Calculated properties

1. Dy2Ga2Al [Immm]: r²SCAN bulk modulus 80 GPa
2. InAsTe<sub>3</sub> [P2<sub>1</sub>/m, No. 11]: optB86b-vdW energy of formation -0.13 eV/atom
3. AlSiCN [Pmc2<sub>1</sub>, No. 26]: r2SCAN+rVV10 calculated band gap 2.23 eV
4. Ca3Al2N4 [C2/c]: HSE06 with spin-orbit coupling excess of the least direct gap over the band gap by HSE06 with spin-orbit coupling 0.00 eV, narrowing of HSE06's band gap by spin-orbit coupling 0.00 eV
5. LiRbS [P4/nmm, No. 129]: HSE calculated least direct gap 4.03 eV
6. Ca<sub>3</sub>Al<sub>2</sub>O<sub>6</sub> (C3A) [R-3m, No. 166]: GW (G0W0 from r2SCAN) calculated band gap 5.78 eV
7. Ir<sub>2</sub>Co<sub>5</sub> [C2/m, No. 12], (1 1 2) surface plane: r²SCAN surface energy 2.20 J/m2
8. Nb<sub>4</sub>TiC<sub>4</sub> [C2/m, No. 12], (3 1 -2) surface plane, slab: large: r²SCAN adsorption energy of CO by r2SCAN -2.488 eV
9. V<sub>4</sub>Ni<sub>2</sub>O<sub>9</sub> [P-3c1, No. 165]: r²SCAN energy of formation -2.26 eV/atom
10. rock-salt ScBi [Fm-3m]: r²SCAN energy of formation -0.84 eV/atom
11. HgTb<sub>4</sub>S<sub>2</sub> [R-3m, No. 166], (0001) surface plane: RPBE adsorption energy of N by RPBE -2.63 eV
12. V<sub>3</sub>CaO<sub>6</sub> [Immm, No. 71], (1 1 0) surface plane: the study of adsorption in HSE06 (starting from r2SCAN's structures) adsorption energy of H by HSE06 0.87 eV
13. Ga<sub>2</sub>PtLi [Fm-3m, No. 225]: r²SCAN (remark: +1.19 eV on another face) adsorption energy of H less that of S by r2SCAN 1.94 eV
14. Hf6N [P-31m]: r²SCAN elongation of the equilibrium shape 1.12, flatness of the equilibrium shape 1, share of the equilibrium shape on its main form of face 29.4 %, mean surface energy of the equilibrium shape 2.08 J/m², formation energy of a 5 nm particle -0.280 eV per atom, sphericity of the equilibrium shape 0.95
15. TmPd₂Si(211) surface [Pnma]: r²SCAN work function 4.14 eV
16. In<sub>31</sub>OsP<sub>32</sub> [P-43m, No. 215]: r2SCANh calculated band gap 0.00 eV